DFT results

O-covered Ir(111) (0.25 ML, fcc sites, 2×2), surface Ir atom (bonded to 9 Ir, and to S of the adsorbate; 1.2 Å below the adsorbate-free surface's top heavy atom) beside adsorbed atomic S, at a coverage of 0.98/nm²
functional: r2SCAN+rVV10
minimum Ir–Ir bond length: 2.70 Å
longest Ir–Ir bond length: 2.78 Å
surface–adsorbate Ir–S bond length: 2.28 Å